| Crystal | Symmetry | Case | Theory | Remark | Result |
|---|---|---|---|---|---|
| Al2 Au1 Ti1 | P4/mmm, tetragonal | neutral Ti vacancy defect (VTi), supercell of 32 atoms | optB88-vdW | - | electronic density of states near the Fermi level (within about 0.4 eV) 0.504 states/eV per atom |
| Fe1 Ir6 Pt1 | P4/mmm, tetragonal | - | PBEsol | - | electronic density of states near the Fermi level (within about 0.4 eV) 1.165 states/eV per atom; spin polarisation near the Fermi level 14.37 %; maximum local spin moment 2.063 μB |
| C1 Mo5 N7 Nb3 | Pm, monoclinic | neutral Mo vacancy defect (VMo) (site 1 of 5), supercell of 32 atoms | HISS | - | electronic density of states near the Fermi level (within about 0.4 eV) 0.260 states/eV per atom |
| SrNi2Si2 | I4/mmm | neutral Si-on-Ni antisite, 25-atom cell | HISS | - | electronic density of states near the Fermi level (within about 0.4 eV) 0.335 states/eV per atom |
| In1 O1 Sr3 | Pm-3m, cubic | Sn atom occupying an In lattice site (SnIn), 1/7 substitution | r²SCAN | doubtful: the average over energy may be far from the value at the Fermi level itself, and can even change the other way | electronic density of states near the Fermi level (within about 0.4 eV) 0.582 states/eV per atom |
| Al7 Co5 Cu2 | P4/mmm, tetragonal | Zn atom occupying an Al lattice site (ZnAl) (site 1 of 4), dopant: Zn, 14.3% | PBEsol | - | electronic density of states near the Fermi level (within about 0.4 eV) 0.427 states/eV per atom |
| Ce4 N2 Se3 | C2/c, monoclinic | - | r²SCAN | - | electronic density of states near the Fermi level (within about 0.4 eV) 0.731 states/eV per atom; spin polarisation near the Fermi level 83.35 %; maximum local spin moment 0.914 μB |
| Ca3 Sr7 | C2/m, monoclinic | Sc atom occupying a Sr lattice site (ScSr) (site 3 of 4), dopant: Sc, 2.86% | vdW-DF-C09 | - | electronic density of states near the Fermi level (within about 0.4 eV) 1.442 states/eV per atom |
| Ag1 Cu2 | Fd-3m, cubic | neutral Ag on the Cu site (AgCu), supercell of 48 atoms | PBEsol | - | electronic density of states near the Fermi level (within about 0.4 eV) 0.294 states/eV per atom |
| PtAu | P63/mmc | neutral Pt vacancy, 48-atom cell | PBEsol | - | electronic density of states near the Fermi level (within about 0.4 eV) 0.742 states/eV per atom |
| Cu2 Ru1 Sc4 Zn1 | R-3m, rhombohedral | - | HSE06 | - | electronic density of states near the Fermi level (within about 0.4 eV) 0.509 states/eV per atom |
| Am1 Bi1 | R-3m, rhombohedral | - | BEEF-vdW | - | electronic density of states near the Fermi level (within about 0.4 eV) 2.011 states/eV per atom; maximum local spin moment 6.574 μB |